## low-density amorphous InGaZnO₄ (4.75 g/cm³), In atom (neighbours O at 2.05, 2.13, 2.13, 2.15 and 2.20 Å; nearest metal Zn at 2.92 Å; 4.19 Å from the defect) at an O vacancy (charge +1; the missing O was bonded to 2 In, 1 Ga and 1 Zn; nearest metals Ga at 2.1 Å, In at 2.1 Å, Zn at 2.6 Å, In at 2.6 Å and Zn at 3.5 Å)
LAK on r2SCAN geometries results
remark: not checked against measurements; a learned potential made the glass; the isotropic part lacks core polarization; this form is never the stable one in HSE06
¹¹⁵In isotropic hyperfine coupling constant: 77.8 MHz
¹¹⁵In HFCC (smallest-magnitude principal component): 76.9 MHz
¹¹⁵In hyperfine coupling tensor principal component (intermediate in magnitude): 77.3 MHz
strongest principal hyperfine coupling to the indium-115 nucleus: 79.2 MHz